{"compound": "Bi2SeS2", "space_group": "Immm", "method": "r2SCAN+rVV10 shifted to the HSE06 gap", "refractive index at 589 nm (along a)": 5.61, "refractive index at 589 nm (along b)": 4.20, "refractive index at 589 nm (along c)": 4.79}
{"compound": "UTlLiS3", "space_group": "Cmcm", "method": "r2SCAN meta-GGA", "hole mass (along a) [m_e]": 3.3, "hole mass (along c) [m_e]": 6.6, "hole mass (along b) [m_e]": 15}
{"compound": "InCd2CuS4", "space_group": "I-42m", "method": "r2SCAN meta-GGA", "bulk modulus [GPa]": 66}
{"compound": "C24H21F2NO3", "space_group": "P1", "method": "r2SCAN+rVV10", "nearest neighbours (H–O) [Å]": 0.99, "nearest neighbours (H–N) [Å]": 1.02, "nearest neighbours (C–H) [Å]": 1.08, "nearest neighbours (C–O) [Å]": 1.24, "nearest neighbours (C–F) [Å]": 1.35, "nearest neighbours (C–C) [Å]": 1.38}
{"compound": "Tb2Ni2Sn", "space_group": "P4/mbm", "method": "r2SCAN meta-GGA", "remark": "metallic, and in good metals electrons carry most of the heat", "bulk over shear modulus": 2.51, "longitudinal sound speed [km/s]": 3.91, "transverse sound speed [km/s]": 1.99, "mean sound speed [km/s]": 2.23, "Debye temperature [K]": 246, "minimum lattice thermal conductivity [W/(m K)]": 0.60}
{"compound": "GaRh5Hf2B2", "space_group": "P4/mbm", "method": "r2SCAN meta-GGA", "volume [Å³ per atom]": 13}
{"compound": "AgMgY3", "space_group": "Cmcm", "method": "r2SCAN meta-GGA", "plasma frequency [eV]": 2.58, "rms Fermi velocity [×10⁵ m/s]": 2.81, "resistivity times mean free path [×10⁻¹⁶ Ω m²]": 22.8, "lowest plasma frequency [eV]": 1.88, "highest plasma frequency [eV]": 2.99, "resistivity times mean free path along best axis [×10⁻¹⁶ Ω m²]": 18.0}
{"compound": "ZrBi3Ag3Se8", "space_group": "R-3m", "method": "r2SCAN shifted to the HSE06 gap+SOC", "calculated onset above band gap [eV]": 0.64, "onset of direct absorption at 10 per μm [eV]": 1.53, "direct absorption at 589 nm [per μm]": 50, "efficiency of an ideal solar cell 0.5 μm thick by direct absorption [%]": 12.3}